{"compound": "O-deficient orthorhombic Pca2_1 HfO2 with uncompensated vacancies on 6.25% of the O sites", "system": "stress-free, Hf32O60 cell", "method": "r2SCAN+rVV10", "remark": "not checked against measurements", "bulk modulus (Voigt–Reuss–Hill average) [GPa]": 205, "G_VRH [GPa]": 115}
{"compound": "SiMe3(NHSiMe3) adsorbed on fluorinated monoclinic HfO2(001), with 7.6 bridging F per nm²", "system": "coverage 0.95 per nm², intact", "method": "r2SCAN+rVV10", "remark": "one of several forms of this termination; the surface is metastable, as it has a lower form", "adsorption-induced deformation energy of the surface [eV]": 0.19, "adsorbate distortion energy [eV]": 0.16, "interaction energy between the distorted adsorbate and distorted surface [eV]": -1.42, "dispersion component of the adsorption energy from the nonlocal correlation functional [eV]": -0.61}
{"compound": "layered hexagonal (held flat) AlN with Sc on 27.1% of the cation sites", "system": "clamped to the wurtzite phase's (0001) plane at 0% biaxial strain, one quasi-random Al35Sc13N48 cell", "method": "HSE06 on r2SCAN+rVV10 geometries", "remark": "not checked against measurements", "relative energy with respect to the wurtzite film [meV per formula unit]": 271.6}
{"compound": "the gas-phase dissociation TiCp(OH)3⁻ → TiCp(OH)2 + OH⁻", "method": "ωB97M-V//ωB97X-D3(BJ)", "remark": "not checked against measurements", "energy change on dissociation at 0 K [eV]": 2.85}
{"compound": "bare (001) surface of C54-TiSi2", "system": "C atom (in C4F3; bonded to F and C, and to Si of the surface) of reacted hexafluorobutadiene (split into C4F3 (on Si and Ti) and 3 × F (on Ti)), coverage 0.64 per nm²", "method": "r2SCAN+rVV10", "remark": "the thin slab distorts; the surface is metastable, as it has a lower form; other products may be lower", "internuclear distance of the carbon-fluorine bond [Å]": 1.35, "bonded C–C distance [Å]": 1.37, "C(adsorbate)-Si(surface) bond distance [Å]": 1.89, "perpendicular height above the outermost heavy atom of the adsorbate-free substrate [Å]": 1.8}
{"compound": "decomposition of adsorbed CCHCO to adsorbed CHC and adsorbed CO on the Ru(0001) surface", "method": "rev-vdW-DF2", "remark": "not checked against measurements", "ΔE_rxn (species adsorbed separately) [eV]": -0.53}
{"compound": "silanol-terminated SiO2(101) in the α-cristobalite structure, α_OH = 4.9 OH/nm² (single silanols only)", "system": "reaction OH* + EtSH → SEt* + H2O (surface group's replacement), 1.63 nm² cell", "method": "transition-state theory on RPBE//r2SCAN+rVV10", "remark": "not checked against measurements", "log rate (base 10, s⁻¹ per free site) with the gas at 1 Torr as the initial state, at 100 °C": -21.6, "log rate (base 10, s⁻¹ per free site) with the gas at 1 Torr as the initial state, at 200 °C": -17.0, "log rate (base 10, s⁻¹ per free site) with the gas at 1 Torr as the initial state, at 300 °C": -13.9, "log rate (base 10, s⁻¹ per free site) with the gas at 1 Torr as the initial state, at 400 °C": -11.7}
{"compound": "gaseous AlCl(NH3)⁻", "system": "doublet, in loosely held pieces, anion of: amminechloroaluminium", "method": "ωB97X-D3(BJ)", "remark": "the ion is at best metastable", "r(Al-Cl) [Å]": 2.296, "r(Al-N) [Å]": 3.326}
{"compound": "amorphous form of Ga2O3", "system": "O vacancy (charge +1; the missing O was bonded to 3 Ga; nearest metals Ga at 1.8 Å, Ga at 1.9 Å, Ga at 2.2 Å, Ga at 3.4 Å and Ga at 3.5 Å)", "method": "LAK on r2SCAN geometries", "remark": "not checked against measurements; a learned potential made the glass; this form is never the stable one in HSE06", "standard deviation of the full EPR spectrum due to In, Ga and H hyperfine splittings [mT]": 102.9, "rms EPR linewidth ΔB_rms (whole pattern, In, Ga and H hyperfine structure, top-contributing nucleus left out) [mT]": 7.1, "spin participation ratio (as a fraction of a cell of about 180 atoms)": 0.029}
{"compound": "amorphous multicomponent oxide with In, Ga and Zn cations in a mole ratio of 1:2:1", "system": "O atom (bonded to 2 Ga and 1 Zn; 3.36 Å from the defect) at an O vacancy holding one H (charge +1; as H on metal; the missing O was bonded to 1 Ga and 3 Zn; nearest metals Zn at 1.7 Å, Zn at 1.9 Å, Zn at 2.1 Å, Ga at 2.7 Å and In at 3.5 Å)", "method": "r2SCAN", "remark": "such values missed their lab check; a learned potential made the glass", "¹⁷O QCC (C_Q) [MHz]": 5.30, "asymmetry η_Q of the quadrupole coupling tensor": 0.67}
{"compound": "the reaction CHC* → C2* + H* on Si-terminated IrSi(011) (axes b < a < c)", "method": "optB88-vdW//rev-vdW-DF2", "remark": "not checked against measurements", "ΔE_rxn (species adsorbed separately) [eV]": 0.70}
{"compound": "two-atom system of uncharged Co and Zr in free space", "system": "lowest electronic state found, relative to the separate atoms", "method": "scalar-relativistic MP2", "remark": "not checked against measurements; far from CCSD(T), as second order isn't enough", "E_int at R = 1.3 Å [eV]": 11.75, "E_int at R = 1.4 Å [eV]": 2.143, "E_int at R = 1.5 Å [eV]": -3.015, "E_int at R = 1.6 Å [eV]": -4.858}
{"compound": "reaction IrF6(g) + 3 chd(g) → Ir(s) + 3 C6H6(g) + 6 HF(g)", "system": "chd: 1,3-cyclohexadiene", "method": "rev-vdW-DF2", "remark": "this method missed its lab check, putting depositions too far uphill", "electronic reaction energy ΔE_r [eV]": -6.56, "reaction free energy ΔG(T = 200 °C, p_i = 1 bar for each gas) [eV]": -9.97, "reaction free energy ΔG(T = 300 °C, p_i = 1 bar for each gas) [eV]": -10.63, "reaction free energy ΔG(T = 400 °C, p_i = 1 bar for each gas) [eV]": -11.30}
{"compound": "Ge-substituted InGaZnO4 (R3m, 25% of the Ga sublattice, 3.1×10²¹ cm⁻³)", "system": "crystal with Ga and Zn in separate layers, periodic array of neutral dopants, at the undoped r2SCAN lattice, no spin-orbit coupling", "method": "r2SCAN", "remark": "the same calculation in HSE06 missed its lab check", "computed bandgap shift of the undoped host with the same number of added electrons and a uniform compensating background [eV]": -0.003, "upward shift of the absorption onset energy (pristine host, same electron density, uniform neutralising background) [eV]": 1.999, "Drude effective mass of the pure host with as many conduction electrons on a homogeneous positive background [m₀]": 0.656, "unscreened free-carrier plasma energy of the undoped crystal with as many electrons and a uniform neutralising background [eV]": 2.54}
{"compound": "the reaction Rh(acac)(CO)2(g) + 3 O2(g) → Rh(s) + 3 CO2(g) + 4 CO(g) + 7/2 H2(g)", "system": "acac: acetylacetonate", "method": "CCSD(T) with measured sublimation enthalpies", "enthalpy change of the reaction at 298 K [eV]": -10.27}
{"compound": "homogeneous gas reaction MoO2Br2 + SiH4 → MoO(SiH3)(OH)Br2 (addition route)", "method": "ωB97M-V//ωB97X-D3(BJ)", "remark": "not checked against measurements", "heat of reaction ΔH at 298 K [kJ/mol]": 27.2, "molar Gibbs energy change on reaction at 100 °C and a pressure of 1 bar [kJ/mol]": 77.7, "molar Gibbs energy change on reaction at 200 °C and a pressure of 1 bar [kJ/mol]": 91.3, "molar Gibbs energy change on reaction at 300 °C and a pressure of 1 bar [kJ/mol]": 104.5, "molar Gibbs energy change on reaction at 400 °C and a pressure of 1 bar [kJ/mol]": 117.5}
{"compound": "two-atom system of uncharged C and Ir in free space", "system": "lowest electronic state found, relative to the separate atoms", "method": "scalar-relativistic ωB97M-V", "remark": "not checked against measurements; lacks spin-orbit coupling, which matters here", "E_int at R = 1.4 Å [eV]": -4.281}
{"compound": "self-trapped holes (peroxide, charge state +2) in amorphous In-Ga-O (In:Ga = 2:1)", "system": "on atoms within a few Å of an O site at the top of the valence band, originally bonded to Ga at 1.86 Å, Ga at 1.87 Å, In at 2.15 Å", "method": "DD-PBE0", "remark": "a learned potential made the glass; not checked against measurements, and a related check on crystals missed; one site in one model", "E_c − ε(+2/0) [eV]": 1.65, "ε(+2/0) − E_v [eV]": 1.64}
{"compound": "bare TiN(100) surface", "system": "reaction BuCN → C5H8N* + H* (by C-H scission, on the surface's metal atoms; BuCN = pentanenitrile), 1.16 nm² cell, gas at 10 Pa", "method": "transition-state theory on optB88-vdW//r2SCAN+rVV10", "remark": "r2SCAN+rVV10 missed its lab check on sticking probabilities; assumes that the H is carried off", "log10(r_net / s⁻¹) per site at 150 °C, competing reactions neglected": -4.1, "log10(r_net / s⁻¹) per site at 250 °C, competing reactions neglected": -3.5, "log10(r_net / s⁻¹) per site at 350 °C, competing reactions neglected": -3.0, "log10(r_net / s⁻¹) per site at 450 °C, competing reactions neglected": -2.7}
{"compound": "threefold-coordinated Si with a dangling bond and three Si neighbours near the interface of SiO2 with Si0.75Ge0.25(001) pseudomorphically strained to Si", "system": "0.8 Å into the Si0.75Ge0.25 from interface 2, total charge 0, reaction: Si• + NH3 → Si-NH2 + H", "method": "HSE06", "remark": "one path at one site in one model; the bonds that change differ from those named; the released atom ends up bonded, not free; the products have a lower arrangement; not checked against measurements", "relative energy of the final state (zero: separated neutral dangling bond and NH3 gas molecule) [eV]": 0.67}
{"compound": "4H-SiC", "space_group": "P63mc, No. 186", "system": "silicon monovacancy, 4H polytype, charge -4, on the Si site with 4 C at 1.88 to 1.89 Å, atom: Si with 4 C at 1.77 to 1.92 Å, 3.0 Å from the defect", "method": "HSE06 ΔSCF on r2SCAN geometries", "remark": "such values missed their lab check; the frozen core may make Si's shifts 10 to 20% too large", "Si 2p core-level shift relative to the same site in the perfect crystal [eV]": -1.96, "Si 2p core-level shift with respect to the site-averaged pristine bulk value [eV]": -1.94}
{"compound": "bare tungsten(110)", "system": "reaction [C6H13S]* + MoCl5 → Cl* + [C6H13S]MoCl4 at a full inhibitor layer of hexanethiol (bound by HexSH → C6H13S* + ½ H2; 6.1 per nm²), 1.48 nm² cell, gas at 10 Pa", "method": "transition-state theory on r2SCAN+rVV10", "remark": "not checked against measurements; each molecule is taken to wait as the bound ion; from a constrained structure, not a true saddle; the adsorbed precursor is ionized, so this holds only at about one per cell; the final products' energy is unknown; the top may be a constrained point on the way into the layer; with estimated vibrations", "log10(r_net / s⁻¹) per site at 250 °C, competing reactions neglected": -23.9, "log10(r_net / s⁻¹) per site at 400 °C, competing reactions neglected": -18.7, "log10(r_net / s⁻¹) per site at 550 °C, competing reactions neglected": -15.4}
{"compound": "the aqueous cleavage of the Si-O bond of SiF3-OGe(OH)3 (a cluster model of SiGe's oxide) by OH⁻", "system": "3 further explicit waters, etchant at 1 mol/L, associative path", "method": "ωB97M-V/SMD//B3LYP-D4", "remark": "this method missed its lab check; the vibrations don't confirm a saddle", "E_elec rel. to isolated reactants (TS4, Si-O breaking) [kJ/mol]": -104.5}
{"compound": "beta-Si3N4", "space_group": "P63/m, No. 176", "system": "platinum interstitial defect", "method": "HSE06", "remark": "a lower state may be missing; a further charge may be stable; this method missed its lab check", "most positive thermodynamically stable charge state [e]": 2, "lower limit of the stable charge states [e]": -2}
{"compound": "cyclo[C(CH2CH3)(SiH)CHCHCHCH](ads) → cyclo[C(CH2CH3)(Si)CHCHCHCH](ads) + H(ads) on the mixed Ru/Si-terminated (110) surface of CsCl-structured RuSi", "method": "rev-vdW-DF2", "remark": "not checked against measurements", "ΔE_rxn (species adsorbed separately) [eV]": 0.29}
{"compound": "a-TiO2 with a surface OH coverage of 4.1 per nm²", "system": "tetraisopropoxohafnium adsorbed, 1.46 nm² cell, gas at 10 Pa", "method": "transition-state theory on HSE06-D3(BJ)//r2SCAN+rVV10", "remark": "not checked against measurements; one patch of a glass that a learned potential made", "base-10 logarithm of the equilibrium fractional coverage of the intact adsorbate at 250 °C, without reactions": 0.0}
{"compound": "layer of adsorbed SiH on Si-terminated ZrSi2(021) (lattice parameters c < a < b)", "system": "0.92 nm² cell", "method": "rev-vdW-DF2", "work function at a coverage of 10.9 per nm² [eV]": 4.37, "layer-averaged Bader charge of the adsorbates at a surface density of 10.9 nm⁻² [e]": -0.11}
{"compound": "splitting of surface-bound SiCl into adsorbed chlorine and silicon atoms on Si-terminated tetragonal MoSi2(112)", "method": "rev-vdW-DF2", "remark": "this method missed its lab check; the surface itself rearranges; the saddle has no imaginary mode on a rigid slab; the saddle is mainly another motion than the bond's breaking", "forward activation barrier from the adsorbed reactant [eV]": 0.30}
{"compound": "gas-phase dissociation BMe(OH) → B(OH) + CH3", "method": "B2GP-PLYP-D3(BJ)//ωB97X-D3(BJ)", "remark": "not checked against measurements", "D_0 [eV]": 2.40}
{"compound": "otherwise chlorine-terminated Si(001)-2×1 surface", "system": "reaction SiH3Cl(g) → SiH2Cl* + H* (dissociative adsorption) at the two atoms of one dimer (bare Si and bare Si), 2.36 nm² cell", "method": "transition-state theory on r2SCAN+rVV10", "remark": "this method missed its lab check on barriers", "lg(r/s⁻¹) per vacant site for reaction from the gas phase at 600 °C and 1 Torr": 4.5, "lg(r/s⁻¹) per vacant site for reaction from the gas phase at 800 °C and 1 Torr": 4.1, "lg(r/s⁻¹) per vacant site for reaction from the gas phase at 1000 °C and 1 Torr": 3.8, "log10(k/s⁻¹) from the adsorbed state at 400 °C": 11.7, "log10(k/s⁻¹) from the adsorbed state at 600 °C": 11.9, "log10(k/s⁻¹) from the adsorbed state at 800 °C": 12.0}
{"compound": "gaseous Se(SiMe3)Cl", "system": "name: chloro(trimethylsilyl)selenium", "method": "binary-encounter-Bethe (BEB) theory on Hartree-Fock orbitals with an ωB97M-V threshold", "remark": "not checked against measurements", "total electron impact ionisation cross-section at 10 eV [Å²]": 0.348, "total electron impact ionisation cross-section at 12 eV [Å²]": 1.04, "total electron impact ionisation cross-section at 15 eV [Å²]": 2.92, "total electron impact ionisation cross-section at 20 eV [Å²]": 7.47, "total electron impact ionisation cross-section at 30 eV [Å²]": 13.6, "total electron impact ionisation cross-section at 50 eV [Å²]": 18.3}
{"compound": "bare amorphous Al2O3", "system": "F atom (bonded to H, and to Al of the surface; donating an H bond to O) of intact adsorbed HF, coverage 0.90 per nm²", "method": "r2SCAN ΔSCF on r2SCAN+rVV10 geometries", "remark": "not checked against measurements; one small patch, and a learned potential made the glass; at best metastable, as a reacted form is lower", "F 1s core-electron binding energy shift (ΔCEBE) relative to F bound to H in an isolated HF molecule [eV]": -1.73, "F 1s BE shift, initial-state part (reference: F bonded to H in gas-phase HF) [eV]": 0.83, "final-state contribution to the F 1s core-level shift relative to F bonded to H in gas-phase HF [eV]": -2.56}